Within PBEsol+DMFT, a (101) film of Fe8N (about 8 Å thick, with Mn for the outermost Fe) is found to have a largest screened d-shell local moment in the paramagnetic phase of 3.524 μB and an instantaneous d-shell moment (maximum over sites) of 3.692 μB.
A phosphorus substitutional on sulfur (P_S) (next to 1 Mg and 3 Mn) in Mg2CrMn3S8 (space group R-3m) (1-in-16 replacement) was studied in PBEsol+DMFT, where its largest screened d-shell local moment in the paramagnetic phase equals 4.001 μB and its instantaneous d-shell moment (maximum over sites) equals 4.117 μB.
Within PBEsol+DMFT, the Cu2FeAlO4 (10-10) surface (space group P-3m1) (7.3-Å-thick slab) is found to have a largest screened d-shell local moment in the paramagnetic phase of 4.745 μB and an instantaneous d-shell moment (maximum over sites) of 4.769 μB.
A neutral vacancy on the carbon sublattice (V_C) (next to 3 Cr) in Cr2Hf2C3 (space group R3m) (28-atom supercell) was studied in PBEsol+DMFT, where its largest screened d-shell local moment in the paramagnetic phase equals 0.418 μB and its instantaneous d-shell moment (maximum over sites) equals 2.060 μB.
CoAsS (space group Pmn21) was studied in PBEsol+DMFT, where its largest screened d-shell local moment in the paramagnetic phase equals 0.000 μB and its instantaneous d-shell moment (maximum over sites) equals 1.326 μB.
Ba2CuTeO6 (space group I4/mmm) was studied in PBEsol+DMFT, where its largest screened d-shell local moment in the paramagnetic phase equals 0.913 μB and its instantaneous d-shell moment (maximum over sites) equals 0.973 μB.
Ti2N2O (space group Cmc2_1) was studied in PBEsol+DMFT, where its largest screened d-shell local moment in the paramagnetic phase equals 0.039 μB and its instantaneous d-shell moment (maximum over sites) equals 1.325 μB.
Sc4Co3Zn (space group P4/mmm) was studied in PBEsol+DMFT, where its largest screened d-shell local moment in the paramagnetic phase equals 0.272 μB and its instantaneous d-shell moment (maximum over sites) equals 1.453 μB.